{"formula": "BaMgAs2O7", "sg": "#2", "xc": "r2SCAN", "formation energy per atom [eV/atom]": -2.17}
{"formula": "SbI3Br2Cl6", "sg": "#2", "xc": "r²SCAN+rVV10", "formation energy per atom [eV/atom]": -0.53}